compound  symmetry  theory  remark  energy of mixing from Ga6NP3As2 and Ga6NSb3As2 in the Pm structure [meV/atom]
Ga₆NSbP₂As₂  Pm, #6  LDA  doubtful: it includes the strain energy of another functional's geometry  19.35